Calculations on Co₄Pd₃Ru (No. 71) with r2SCAN yield a density of 10.44 g/cm³, a mean distance to the nearest neighbour of 2.564 Å, a lattice constant a of 3.772 Å, a lattice constant b of 3.812 Å, a lattice constant c of 14.52 Å and a mean distance from the Ru site to its 12 nearest neighbours of 2.700 Å.

With r2SCAN, we obtain for SnCd₅SeTe₅ (No. 6) a density of 5.993 g/cm³, a mean distance to the nearest neighbour of 2.801 Å, a lattice constant a of 7.820 Å, a lattice constant b of 4.392 Å, a lattice constant c of 11.65 Å and a β of the conventional cell of 104.6 °.

Calculations on In₄TeS₃ (No. 4) with r2SCAN yield a density of 5.155 g/cm³, a mean distance to the nearest neighbour of 2.579 Å, a lattice constant a of 6.384 Å, a lattice constant b of 10.89 Å, a lattice constant c of 6.443 Å and a β of the conventional cell of 100.8 °.

In experiments on CO2 (solid, Pa-3), the density is 1.565 g/cm³ (193 K). With HSE06+D3, we obtain for CO₂ (No. 136) (started as P41212) a density of 1.607 g/cm³, a mean distance to the nearest neighbour of 1.162 Å, a lattice constant c of 4.819 Å and a shortest distance from C to another atom of 1.162 Å.

When GaN (P63mc) is measured, the density is 6.1 g/cm³ (298 K). With r2SCAN, we obtain for GaN (No. 160) a density of 6.080 g/cm³, a mean distance to the nearest neighbour of 1.950 Å, a lattice constant a of 3.187 Å, a lattice constant c of 38.99 Å and a mean distance from the Ga site to its 4 nearest neighbours of 1.951 Å.

In experiments on BN (phase not stated), the density is 2.2 g/cm³ (293 K). Calculations on body-centered tetragonal BN with HSE06 yield a density of 3.379 g/cm³, a mean distance to the nearest neighbour of 1.531 Å, a lattice constant a of 4.389 Å, a lattice constant c of 2.533 Å and a mean distance from the N site to its 4 nearest neighbours of 1.559 Å.

Calculations on Co₃Ni (No. 221) (at 8 GPa) with PBEsol yield a density of 9.719 g/cm³, a mean distance to the nearest neighbour of 2.423 Å and a shortest distance from Ni to another atom of 2.423 Å.

Calculations on Gd2Fe2O3Se2 (I4/mmm) with PBEsol yield a density of 7.638 g/cm³, a mean distance to the nearest neighbour of 2.236 Å, a lattice constant a of 3.881 Å, a lattice constant c of 18.25 Å and a mean distance from the Gd site to its 4 nearest neighbours of 2.256 Å.

With PBEsol, we obtain for GaHfZr2N4 (P2/m) a density of 8.987 g/cm³, a mean distance to the nearest neighbour of 2.201 Å, a lattice constant a of 5.472 Å, a lattice constant b of 3.121 Å, a lattice constant c of 5.589 Å and a β of the conventional cell of 109.6 °.

Calculations on Ti5Ru3 (Im-3m) with r2SCAN yield a density of 7.516 g/cm³, a mean distance to the nearest neighbour of 2.690 Å, a lattice constant a of 6.212 Å and a mean distance from the Ru site to its 8 nearest neighbours of 2.690 Å.

Calculations on C₃₄H₄₄ (No. 2) (at 3 GPa) with HSE06+D3 yield a density of 1.372 g/cm³, a mean distance to the nearest neighbour of 1.125 Å, a shortest distance from H to its first shell of neighbours of 1.075 Å, a longest distance from H to its first shell of neighbours of 1.096 Å and a change in volume of -14.71 %.

Calculations on Ga4Fe4C (I4/mmm) with PBEsol yield a density of 8.049 g/cm³, a mean distance to the nearest neighbour of 2.090 Å, a lattice constant a of 5.841 Å, a lattice constant c of 6.220 Å and a mean distance from the C site to its 2 nearest neighbours of 1.720 Å.

With PBEsol, we obtain for Hg2AgSb (Amm2) a density of 9.689 g/cm³, a mean distance to the nearest neighbour of 2.752 Å, a lattice constant a of 5.228 Å, a lattice constant b of 4.941 Å, a lattice constant c of 8.370 Å and a mean distance from the Hg site to its first shell of neighbours of 3.230 Å.

Measurements on InS (orthorhombic, Pnnm) find a density of 5.2 g/cm³ (298 K). Calculations on InS (No. 164) with HSE06+D3 yield a density of 4.535 g/cm³, a mean distance to the nearest neighbour of 2.517 Å, a lattice constant a of 3.879 Å, a lattice constant c of 8.255 Å and a mean distance from the In site to its first shell of neighbours of 2.517 Å.

Calculations on NbRh₂Fe (No. 123) with PBEsol yield a density of 10.34 g/cm³, a mean distance to the nearest neighbour of 2.646 Å, a lattice constant a of 3.217 Å, a lattice constant c of 5.504 Å and a mean distance from the Rh site to its 14 nearest neighbours of 2.832 Å.

Calculations on Al₂PAs (No. 115) with HSE06 yield a density of 3.070 g/cm³ and a mean distance to the nearest neighbour of 2.399 Å.

With PBEsol, we obtain for LaB₂C (No. 166) a density of 5.695 g/cm³, a mean distance to the nearest neighbour of 1.774 Å, a lattice constant a of 6.662 Å, a lattice constant c of 11.78 Å and a mean distance from the La site to its first shell of neighbours of 2.838 Å.

With r2SCAN, we obtain for Lu₂ZnGe₂ (No. 71) a density of 9.396 g/cm³, a mean distance to the nearest neighbour of 2.710 Å, a lattice constant a of 4.035 Å, a lattice constant b of 5.816 Å, a lattice constant c of 8.442 Å and a mean distance from the Ge site to its 3 nearest neighbours of 2.578 Å.

With r2SCAN, we obtain for Sc₄PbAsTe₂ (No. 10) a density of 6.057 g/cm³, a mean distance to the nearest neighbour of 2.839 Å, a lattice constant a of 7.127 Å, a lattice constant b of 4.090 Å, a lattice constant c of 7.142 Å and a β of the conventional cell of 109.2 °.

With r²SCAN+D3(BJ), we obtain for HfZrSe₆ (No. 6) a density of 6.510 g/cm³, a mean distance to the nearest neighbour of 2.534 Å, a lattice constant a of 5.410 Å, a lattice constant b of 3.737 Å, a lattice constant c of 9.462 Å and a β of the conventional cell of 97.53 °.

Calculations on Rb₂LaReN₄ (No. 82) with r2SCAN yield a density of 5.323 g/cm³, a mean distance to the nearest neighbour of 2.199 Å, a lattice constant a of 6.361 Å and a mean distance from the Rb site to its 4 nearest neighbours of 3.047 Å.

Calculations on GaSCl (Amm2) with HSE06+D3 yield a density of 2.688 g/cm³, a mean distance to the nearest neighbour of 2.143 Å, a lattice constant a of 3.586 Å, a lattice constant b of 7.136 Å, a lattice constant c of 6.626 Å and a mean distance from the Cl site to its first shell of neighbours of 2.123 Å.

Calculations on SiS₃ (No. 11) (at 1.5 GPa) with r²SCAN+rVV10 yield a density of 2.955 g/cm³, a mean distance to the nearest neighbour of 2.159 Å and a mean distance from the Si site to its 4 nearest neighbours of 2.348 Å.

Calculations on AgAuGa₂Se₄ (No. 39) with r2SCAN yield a density of 6.316 g/cm³, a mean distance to the nearest neighbour of 2.443 Å, a lattice constant a of 8.350 Å, a lattice constant b of 8.405 Å and a lattice constant c of 11.39 Å.

Calculations on CaSc2FeO6 (R-3) with r2SCAN yield a density of 3.979 g/cm³, a mean distance to the nearest neighbour of 1.976 Å, a lattice constant a of 5.518 Å, a lattice constant c of 13.38 Å and a mean distance from the Ca site to its 6 nearest neighbours of 2.318 Å.

Calculations on HfTiAg (No. 123) with r2SCAN yield a density of 9.878 g/cm³, a mean distance to the nearest neighbour of 2.913 Å, a lattice constant a of 3.100 Å, a lattice constant c of 11.70 Å and a shortest distance from Ag to another atom of 2.879 Å.

Calculations on CoRu2Pd3 (R32) with PBEsol yield a density of 11.88 g/cm³, a mean distance to the nearest neighbour of 2.667 Å, a lattice constant a of 4.633 Å, a lattice constant c of 13.09 Å and a mean distance from the Ru site to its 12 nearest neighbours of 2.675 Å.

Experimentally, CaZrO3 (perovskite type, Pnma) has a density of 4.621 g/cm³ (X-ray cell volume). With PBEsol, we obtain for CaZrO₃ (No. 38) a density of 4.271 g/cm³, a mean distance to the nearest neighbour of 2.059 Å, a lattice constant a of 4.056 Å, a lattice constant b of 5.726 Å, a lattice constant c of 6.003 Å and a mean distance from the Ca site to its 5 nearest neighbours of 2.484 Å.

When unstrained HgO (trigonal, P3121) is measured, the density is 11.14 g/cm³. Calculations on hexagonal HgO (+2% uniaxial strain along [11-20]) with HSE06+D3 yield a density of 10.31 g/cm³ and a mean transverse strain of -0.467 %.

With PBEsol, we obtain for TiCo (No. 221) (-1% biaxial strain in the (110) plane) a density of 7.044 g/cm³, a mean distance to the nearest neighbour of 2.521 Å, a shortest distance from Co to its first shell of neighbours of 2.521 Å, a longest distance from Co to its first shell of neighbours of 2.556 Å and a strain normal to the (110) plane of 1.083 %.

Calculations on Al8Pb (I4/mmm) with r2SCAN yield a density of 4.369 g/cm³ and a mean distance to the nearest neighbour of 2.786 Å.

With HSE06+D3, we obtain for Sr₂SI₂ (No. 166) a density of 4.079 g/cm³, a mean distance to the nearest neighbour of 3.140 Å, a lattice constant a of 4.476 Å, a lattice constant c of 32.46 Å and a mean distance from the S site to its 6 nearest neighbours of 3.079 Å.